First-principles data

Compound	Space group	Case	Theory	Remark	Result
W2Ti	Cmmm	on the lattice of W2Mo	GGA-PBEsol	-	electron-phonon coupling strength λ 0.600; electronic mean free path at room temperature 4.990 nm
TiMoGe₄	Cmmm, orthorhombic	-	r2SCAN meta-GGA	-	ΔH_f -0.17 eV/atom
GeSi2	P-3m1	+0.5% biaxial strain in the (0001) plane	r2SCAN meta-GGA	-	cell length a 3.915 Å; c-axis lattice parameter 9.518 Å; ρ_calc 3.386 g cm⁻³; mean nearest-neighbour (NN) spacing 2.375 Å; min. Si–1NN distance 2.344 Å; longest Si–neighbour distance in the first coordination sphere 2.407 Å
TiRuAl₂	F4̄3m, cubic	-	PET-MAD-S 1.6 (machine-learned potential)	-	V/N 14.4 Å³ per atom
Rh₂Ni₃	Immm, orthorhombic	under biaxial strain of -1% in the (100) plane	HSE06 hybrid DFT	-	V/N 12.4 Å³ per atom
In₂Ga₅Sb₇	R3m, rhombohedral	-	r2SCAN0+SOC	-	V/N 29.9 Å³ per atom
In2Ga2As3Sb	Amm2	-	HSE03	-	V/N 27.3 Å³ per atom
CaMg₂Te₃	Immm, orthorhombic	-	DFT-LDA	-	theoretical band gap E_g 0.94 eV
Ar (argon)	Pm3̄n, cubic	pressure: 1.5 GPa	HSE06+D3	-	V/N 33.0 Å³ per atom
In5P4As	Imm2	-	DFT-LDA	doubtful: the gap is so narrow that the bands may be inverted	hole eff. mass (directional harmonic avg.) 0.069 m_e
WNi₂	P6/mmm, hexagonal	-	WC	-	ΔH_f -0.06 eV/atom
Li₂YScS₄	P2/m, monoclinic	-	EV93	doubtful	electron effective mass 0.64 m_e
ZrInSb₂	Amm2, orthorhombic	-	MS-PBEl	doubtful: it includes the strain energy of another functional's geometry	ΔH_f -0.39 eV/atom
defect chalcopyrite zinc indium telluride	-	-	PET-OMat-S (machine-learned potential)	-	V/N 35.3 Å³ per atom
CrGe (chromium monogermanide)	P2₁3, cubic	under biaxial strain of +0.5% in the (001) plane	GGA-PBEsol	-	electronic density of states near the Fermi level (within about 0.2 eV) 0.970 states/eV per atom; spin polarization near the Fermi level 30.08 %; maximum site-projected spin moment 0.768 μ_B; total energy per atom referenced to zero strain 0.688 meV atom⁻¹; mean in-plane stress σ_∥ (positive = tensile) 1.674 GPa
BaSrSeSO₈	P3m1, trigonal	under biaxial strain of -0.5% in the (101̄0) plane	HSE06 hybrid DFT	-	theoretical band gap E_g 6.22 eV
ZrAlC2	P4/mmm	-	GGA-PBEsol	-	⟨ρλ⟩ (orientational average) 7.737 10⁻¹⁶ Ω m²; basal-plane resistivity scaling figure of merit (ρ_0λ) 12.10 10⁻¹⁶ Ω m²; out-of-plane (c-axis) ρλ product 4.496 10⁻¹⁶ Ω m²; Poisson's ratio (Voigt–Reuss–Hill average) 0.271; longitudinal acoustic velocity (polycrystalline average) 8.162 km/s; transverse sound velocity v_t of the polycrystalline aggregate 4.573 km/s
Pd₂PtAl	P4/mmm, tetragonal	-	r2SCAN meta-GGA	-	Debye temperature from elastic constants 310.4 K
AlInGa₂Sb₃As	Cm, monoclinic	-	GGA-PBEsol	-	Debye temperature from elastic constants 254.2 K
BaCa₃H₄N₄	I4mm, tetragonal	-	TPSS	-	hole eff. mass (directional harmonic avg.) 1.049 m_e
SrNiBr₆	R3̄m, rhombohedral	-	GGA-PBEsol	-	bulk modulus K 17 GPa
WMo3S6Te2	P3m1	+2.4% biaxial strain in the (0001) plane	HSE06 hybrid DFT	-	theoretical band gap E_g 0.44 eV
Ta₂Hf₃VC₃	P3m1, trigonal	-	PET-OMAD-S (machine-learned potential)	-	stiffness matrix element C44 69.38 GPa; Poisson's ratio (Voigt–Reuss–Hill average) 0.272; longitudinal acoustic velocity (polycrystalline average) 4.810 km/s; transverse sound velocity v_t of the polycrystalline aggregate 2.692 km/s; Debye temperature from elastic constants 368.0 K
AlPS2Se2	P1	-	PBEsol+D3	-	hole eff. mass (directional harmonic avg.) 0.901 m_e